Calculations on a vacancy on the Ga sublattice in beta-gallium sesquioxide (C2/m, no. 12) (4-coordinate Ga site, mean Ga–O bond length 1.84 Å, spin-only moments 3 μB (charge +2) and 2 μB (charge +1)) with r²SCAN (remark: the same atoms are lower as another defect; the spin is unsure; one charge would lose its carrier to a band; such energies were too low in their lab check) yield a vertical emission energy for radiative capture of an electron by the defect in charge state +2 of 1.48 eV. With HISS, we obtain for Hf-site Mg in monoclinic hafnium(IV) oxide (P2_1/c, no. 14) (overall spin moment 1 μB when the defect charge is +1, 0 μB when it is 0) (remark: the same atoms are lower as another defect; such values missed their lab check) a vertical emission energy for radiative capture of an electron by the defect in charge state +1 of 3.73 eV. Calculations on Si-site Hg in 4H-carborundum (Si_h site, net magnetic moment 3 μB when the charge is +1 and 2 μB when it is 0) with HISS (remark: such values missed their lab check) yield a vertical emission energy for radiative capture of an electron by the defect in charge state +1 of 2.57 eV, a vertical excitation energy from the defect level to the CBM, initial charge state 0 of 3.19 eV, a vertical transition energy for radiative hole capture, initial charge state 0 of 0.49 eV and a vertical optical transition energy for hole ionization at q = +1 of 1.11 eV. Calculations on N-site P in beta-trisilicon tetranitride (P6_3/m, no. 176) (N sublattice position coordinated by 3 Si atoms, mean separation 1.74 Å, total spin magnetization 1 μB (charge state -1), 0 μB (charge state -2), metastable state of the -1 defect) with HISS (remark: one charge is never the lowest (negative U); such values missed their lab check) yield a vertical emission energy for radiative capture of an electron by the defect in charge state -1 of 1.11 eV, a vertical excitation energy from the defect level to the CBM, initial charge state -2 of 3.31 eV, a vertical transition energy for radiative hole capture, initial charge state -2 of 3.32 eV and a vertical optical transition energy for hole ionization at q = -1 of 5.51 eV. With HSE, we obtain for the complex formed by a substitutional Bi impurity and a Si vacancy in elemental silicon-I (overall spin moment 1 μB when the defect charge is 0, 2 μB when it is -1) (remark: the spin is unsure; may be a broken-symmetry spin state; such energies were too low in their lab check) a vertical emission energy for radiative capture of an electron by the defect in charge state 0 of 0.28 eV, a vertical excitation energy from the defect level to the CBM, initial charge state -1 of 0.49 eV, a vertical transition energy for radiative hole capture, initial charge state -1 of 0.65 eV and a vertical optical transition energy for hole ionization at q = 0 of 0.85 eV. Calculations on Ga on N's site in wurtzite GaN (P63mc) (net spin 1 μB at charge +3 and 2 μB at charge +2, in a metastable form at charge +2) with DD-r²SCAN (remark: one charge is never the lowest (negative U); such values missed their lab check) yield a vertical emission energy for radiative capture of an electron by the defect in charge state +3 of 1.03 eV, a vertical excitation energy from the defect level to the CBM, initial charge state +2 of 3.37 eV, a vertical transition energy for radiative hole capture, initial charge state +2 of 0.32 eV and a vertical optical transition energy for hole ionization at q = +3 of 2.66 eV. With DD-r²SCAN, we obtain for Y on Si's site in α-quartz SiO2 (P3221) (net spin 2 μB at charge +1 and 1 μB at charge 0) (remark: it has rearranged away from the named sites; the same atoms are lower as another defect; such values missed their lab check) a vertical emission energy for radiative capture of an electron by the defect in charge state +1 of 5.72 eV, a vertical excitation energy from the defect level to the CBM, initial charge state 0 of 9.50 eV, a vertical transition energy for radiative hole capture, initial charge state 0 of 1.08 eV and a vertical optical transition energy for hole ionization at q = +1 of 4.86 eV. With HSE, we obtain for Hf-site Pt in hafnium zirconate (Pc, no. 7) (net spin moment: 1 μB for charge -1, 0 μB for charge -2, metastable defect configuration for charge -2) (remark: the host also self-traps holes; such energies were too low in their lab check) a vertical transition energy for radiative hole capture, initial charge state -2 of 1.69 eV and a vertical optical transition energy for hole ionization at q = -1 of 4.56 eV. Calculations on a substitutional Os impurity in cubic diamond (carbon) (overall spin moment 1 μB when the defect charge is +1, 0 μB when it is 0) with DD-r²SCAN (remark: such values missed their lab check) yield a vertical emission energy for radiative capture of an electron by the defect in charge state +1 of 5.00 eV, a vertical excitation energy from the defect level to the CBM, initial charge state 0 of 5.09 eV, a vertical transition energy for radiative hole capture, initial charge state 0 of 0.49 eV and a vertical optical transition energy for hole ionization at q = +1 of 0.59 eV. Calculations on Rh on Zr's site in monoclinic ZrO2 (P21/c) (net spin 1 μB at charge -4 and 0 μB at charge -5, in a metastable form at charge -4) with DD-r²SCAN (remark: one charge is never the lowest (negative U); it has rearranged away from the named sites; a lower electronic state was found; the host also self-traps holes; such values missed their lab check) yield a vertical transition energy for radiative hole capture, initial charge state -5 of 3.89 eV. Calculations on Al-site Pd in α-aluminum(III) oxide (R-3c, no. 167) (overall spin moment 2 μB when the defect charge is -1, 1 μB when it is -2) with HSE (remark: such energies were too low in their lab check) yield a vertical emission energy for radiative capture of an electron by the defect in charge state -1 of 0.88 eV, a vertical excitation energy from the defect level to the CBM, initial charge state -2 of 3.90 eV, a vertical transition energy for radiative hole capture, initial charge state -2 of 4.21 eV and a vertical optical transition energy for hole ionization at q = -1 of 7.23 eV. Calculations on In-site Li in bixbyite diindium trioxide (Ia-3, no. 206) (6-coordinate In site, mean In–O bond length 2.19 Å, spin-only moments 1 μB (charge -1) and 0 μB (charge -2)) with HISS (remark: one charge is never the lowest (negative U); the host also self-traps holes; such values missed their lab check) yield a vertical transition energy for radiative hole capture, initial charge state -2 of 0.63 eV and a vertical optical transition energy for hole ionization at q = -1 of 3.23 eV. With HISS, we obtain for a N interstitial defect in indium gallium zinc oxide (P2/m, no. 10) (cation-ordered structure, total magnetic moment 1 μB for q = +2 and 2 μB for q = +1, metastable configuration at q = +2) (remark: one charge is never the lowest (negative U); such values missed their lab check) a vertical emission energy for radiative capture of an electron by the defect in charge state +2 of 0.92 eV and a vertical optical transition energy for hole ionization at q = +2 of 3.13 eV.